DFT results

W₃Sn (space group Pm3̄n)
functional: r2SCAN+SOC
average volume per atom: 16.7 A^3/atom